Computed values

O vacancy near the monoclinic-HfO$_2$(001)/amorphous-SiO$_2$ interface, 2.0 Å into the amorphous SiO2 from interface 1 by DFT-HSE06 (remark: one site in one model; a metastable level; this method missed its lab check) => CTL (+2/+1) relative to the m-HfO$_2$ VBM 4.26 eV